Calculated properties

compound & space group & case & method & result \\
\hline
hexagonal Al₃Hg₂IrHf₃ & P6̄2m, No. 189 & external pressure of 12 GPa & LDA & volume 16.6 Å³ per atom \\
tetragonal Mn₂HfAs₂ & I4/mmm, No. 139 & - & LDA & density of states within about 0.2 eV of the Fermi level 0.795 states/eV per atom \\